Calculated properties

Within hybrid DFT (HSE06), a (010)-oriented surface of GeSiN$_2$O (Cc, #9) (11.3 Å thick) is found to have a calculated lowest direct band-gap energy E$_{dir}$ of 4.014 eV.

Within DFT (r2SCAN), a (100)-oriented surface of barium aluminum sulfide (BaAl$_2$S$_4$) (I422, #97) (11.5 Å thick) is found to have a calculated lowest direct band-gap energy E$_{dir}$ of 3.835 eV. As measured, bulk BaAl2S4 (cubic, Pa-3) has a band gap of 4.1 eV.

W$_2$S$_3$Te (C2/m, #12) was studied in r2SCAN+SOC, where its calculated lowest direct band-gap energy E$_{dir}$ equals 1.281 eV.

Within sX-LDA, a (10-10)-oriented surface of Be$_3$ZnCd$_2$Se$_3$Te$_3$ (P31m, #157) (18.3 Å thick) is found to have a calculated lowest direct band-gap energy E$_{dir}$ of 2.256 eV.

A slab model of the (100) surface of rubidium nickel antimonide (Rb$_2$NiSb$_2$) (film thickness ~7 Å, plane indexed on the ordered lattice, As replacing the outermost Sb atoms) was studied in hybrid DFT (HSE06), where its calculated lowest direct band-gap energy E$_{dir}$ equals 1.783 eV.

Within rev-vdW-DF2, the (11-20) surface of In2Ga2N3As (R3m) (7.1 Å film) is found to have a calculated lowest direct band-gap energy E$_{dir}$ of 0.388 eV.

Within HSEsol, a free-standing 2D crystal of In$_2$S$_2$Se (R-3m, #166) (number of layers: 1) is found to have a calculated lowest direct band-gap energy E$_{dir}$ of 1.589 eV and a directional harmonic mean hole mass ⟨1/m$_h$*⟩⁻¹ of 0.698 m_e.

Within optB86b-vdW+U, potassium lithium zinc telluride (KLiZnTe$_2$) (C2/m, #12) is found to have a calculated lowest direct band-gap energy E$_{dir}$ of 1.565 eV.

Within hybrid DFT (HSE06), a (110)-oriented surface of strontium lead selenide (SrPbSe$_2$) (P4/mmm, #123) (12.3 Å thick) is found to have a calculated lowest direct band-gap energy E$_{dir}$ of 1.826 eV.

A (100)-oriented surface of BiAs$_3$Se$_6$ (P2$_1$/m, #11) (21.9 Å thick) was studied in HISS, where its calculated lowest direct band-gap energy E$_{dir}$ equals 1.107 eV.

Within EV93, LiPF$_6$ (Fm-3m, #225) is found to have a calculated lowest direct band-gap energy E$_{dir}$ of 8.160 eV.

Within HISS+SOC, the (110) surface of Cs2Zn2STe2 (C2/m) (8.2 Å film) is found to have a calculated lowest direct band-gap energy E$_{dir}$ of 3.149 eV.

Within HISS, a (110)-oriented surface of rubidium potassium sodium antimonide (RbKNaSb) (F-43m, #216) (11.5 Å thick) is found to have a calculated lowest direct band-gap energy E$_{dir}$ of 0.951 eV.

A (100)-oriented surface of lanthanum gold oxide (LaAuO$_3$) (P2$_1$/m, #11) (15.3 Å thick) was studied in hybrid DFT (HSE06), where its calculated lowest direct band-gap energy E$_{dir}$ equals 3.349 eV.

Within HISS, a (11-20)-oriented surface of CaSnTeO$_6$ (P312, #149) (7.9 Å thick) is found to have a calculated lowest direct band-gap energy E$_{dir}$ of 3.980 eV.

A (100)-oriented surface of Cs$_3$Ag$_2$Cl$_3$Br$_2$ (I4/mmm, #139) (7.7 Å thick) was studied in DFT (r2SCAN), where its calculated lowest direct band-gap energy E$_{dir}$ equals 3.206 eV.